DFT results

Formula & System & Theory & Remark & Initial-state chemical shift of the Zn 1s binding energy from its mean in the defect-free film [eV] & Zn 1s binding energy shift in the initial-state approximation, relative to the same atom without the defect [eV] \\
\hline
amorphous In-Ga-Zn oxide (In:Ga:Zn = 5:1:6) & Zn atom (neighbours O at 1.91, 1.93, 1.97 and 2.33 Å; nearest metal Zn at 2.84 Å; 2.9 Å from the defect) at interstitial H (charge +1; as a hydroxyl; nearest metals Zn at 2.6 Å, In at 2.7 Å, In at 2.7 Å, In at 2.9 Å and Zn at 2.9 Å) & r²SCAN & not checked against measurements; a learned potential made the glass; without the cell's charged background, about 0.2 eV higher per unit of positive charge; with the core hole its sign may differ & 0.27 & -0.34 \\
amorphous In-Ga-Zn-O (In:Ga:Zn = 1:3:6) & Zn atom (bonded to 4 O; 3.30 Å from the defect) at an O vacancy holding two H (charge 0; as two H on metals; the missing O was bonded to 1 Ga and 3 Zn; nearest metals Zn at 2.0 Å, Zn at 2.1 Å, Ga at 2.6 Å, Zn at 2.8 Å and Zn at 3.3 Å) & r²SCAN & not checked against measurements; a learned potential made the glass; with the core hole its sign may differ & -0.29 & -0.20 \\
amorphous InGaZnO4 & Zn atom (bonded to 4 O; 3.67 Å from the defect) at interstitial H (charge -1; as H on metal; nearest metals Zn at 1.7 Å, Ga at 1.7 Å, Zn at 2.7 Å, Ga at 3.2 Å and Ga at 3.2 Å) & r²SCAN & not checked against measurements; a learned potential made the glass; usually not the lowest form at this charge; without the cell's charged background, about 0.2 eV higher per unit of positive charge; with the core hole its sign may differ & 0.08 & -0.43 \\
amorphous Ga-Zn oxide (Ga:Zn = 1:1) & Zn atom (bonded to 4 O; to 5 O without the defect; 3.39 Å from the defect) at an O vacancy holding one H (charge +1; as H on metal; the missing O was bonded to 1 Ga and 3 Zn; nearest metals Zn at 1.7 Å, Zn at 1.8 Å, Zn at 2.6 Å, Ga at 3.2 Å and Ga at 3.2 Å) & r²SCAN & not checked against measurements; a learned potential made the glass; includes a lasting rearrangement of the glass; without the cell's charged background, about 0.2 eV higher per unit of positive charge; with the core hole its sign may differ & -0.32 & 0.30 \\
In-Zn-O in the amorphous phase (In:Zn at. ratio 1:2) & Zn atom (bonded to 4 O; 3.78 Å from the defect) at interstitial H (charge -1; as H on metal; nearest metals Zn at 1.7 Å, Zn at 1.8 Å, In at 2.1 Å, Zn at 3.1 Å and Zn at 3.7 Å) & r²SCAN & not checked against measurements; a learned potential made the glass; usually not the lowest form at this charge; without the cell's charged background, about 0.2 eV higher per unit of positive charge; with the core hole its sign may differ & -0.18 & -0.29 \\
amorphous In-Ga-Zn-O (In:Ga:Zn = 3:1:2) & Zn atom (bonded to 4 O; 2.35 Å from the defect) at interstitial H (charge +1; as a hydroxyl; nearest metals Zn at 2.3 Å, Zn at 2.3 Å, Zn at 2.5 Å, In at 2.6 Å and In at 2.7 Å) & r²SCAN & not checked against measurements; a learned potential made the glass; without the cell's charged background, about 0.2 eV higher per unit of positive charge; with the core hole its sign may differ & 0.18 & 0.23 \\
amorphous In-Ga-Zn-O (In:Ga:Zn = 1:1:2) & Zn atom (bonded to 5 O; 3.94 Å from the defect) at interstitial H (charge -1; as a hydroxyl; nearest metals Ga at 2.3 Å, Zn at 2.4 Å, Zn at 2.5 Å, Ga at 2.6 Å and In at 2.8 Å) & r²SCAN & not checked against measurements; a learned potential made the glass; metals trap two of the electrons, and in HSE06 such forms are almost never as stable as charge +1; includes a lasting rearrangement of the glass; without the cell's charged background, about 0.2 eV higher per unit of positive charge; with the core hole its sign may differ & -0.21 & -0.02 \\
amorphous In-Ga-Zn-O (In:Ga:Zn = 1:1:4) & Zn atom (bonded to 4 O; 2.43 Å from the defect) at an O vacancy (charge +2; the missing O was bonded to 1 In and 3 Zn; nearest metals Zn at 2.4 Å, Zn at 2.4 Å, Zn at 2.4 Å, In at 2.6 Å and Zn at 3.1 Å) & r²SCAN & not checked against measurements; a learned potential made the glass; includes a lasting rearrangement of the glass; without the cell's charged background, about 0.2 eV higher per unit of positive charge; with the core hole its sign may differ & 0.37 & 0.07 \\
amorphous In-Ga-Zn-O (In:Ga:Zn = 1:3:2) & Zn atom (bonded to 4 O; 3.37 Å from the defect) at an O vacancy holding one H (charge +1; as H on metal; the missing O was bonded to 1 In and 2 Ga; nearest metals Ga at 1.8 Å, In at 2.1 Å, Ga at 2.8 Å, Ga at 3.2 Å and Ga at 3.2 Å) & r²SCAN & not checked against measurements; a learned potential made the glass; without the cell's charged background, about 0.2 eV higher per unit of positive charge; with the core hole its sign may differ & 0.04 & -0.11 \\
In-Zn-O in the amorphous phase (In:Zn at. ratio 1:3) & Zn atom (bonded to 4 O; 2.47 Å from the defect) at interstitial H (charge +1; as a hydroxyl; nearest metals Zn at 2.5 Å, Zn at 2.5 Å, Zn at 2.5 Å, Zn at 2.6 Å and Zn at 2.7 Å) & r²SCAN & not checked against measurements; a learned potential made the glass; without the cell's charged background, about 0.2 eV higher per unit of positive charge; with the core hole its sign may differ & -0.09 & -0.01 \\
amorphous In-Ga-Zn-O (In:Ga:Zn = 4:1:1) & Zn atom (neighbours O at 1.86, 1.86 and 2.01 Å; nearest metal In at 3.02 Å; 2.51 Å from the defect) at an O vacancy (charge +2; the missing O was bonded to 3 In and 1 Zn; nearest metals In at 2.4 Å, In at 2.4 Å, In at 2.5 Å, Zn at 2.5 Å and Zn at 3.2 Å) & r²SCAN & not checked against measurements; a learned potential made the glass; without the cell's charged background, about 0.2 eV higher per unit of positive charge; with the core hole its sign may differ & 0.47 & 0.85 \\
amorphous In-Ga-Zn-O (In:Ga:Zn = 1:2:1) & Zn atom (bonded to 4 O; 3.59 Å from the defect) at an O vacancy (charge 0; the missing O was bonded to 3 Ga; nearest metals Ga at 1.6 Å, Ga at 1.6 Å, Ga at 2.4 Å, Ga at 3.2 Å and Zn at 3.4 Å) & r²SCAN & not checked against measurements; a learned potential made the glass; with the core hole its sign may differ & -0.24 & 0.07 \\